Calculated properties

Within r2SCAN meta-GGA, a (001)-oriented surface of LiTiO2 (space group I41/amd, #141) is found to have a H adsorption energy (r2SCAN) of -0.17 eV.
A (11-21)-oriented surface of AlIr2O6 (space group P321, #150) was studied in RPBE, where its energy of oxygen adsorption with the revised Perdew–Burke–Ernzerhof (RPBE) functional equals 1.66 eV, its energy of chlorine adsorption with the revised Perdew–Burke–Ernzerhof (RPBE) functional equals -0.24 eV and its RPBE adsorption energy of O relative to that of Cl equals 1.90 eV.
The (1-20) surface of Ca7Ir16VO48 (space group P1) was studied in r2SCAN meta-GGA (remark: may be polar), where its γ_surf equals 1.0 J m⁻².
Within r2SCAN+rVV10, a (010)-oriented surface of ordered CdTe0.2Se0.8 (space group Imm2, #44) is found to have a γ_surf of 0.4 J m⁻².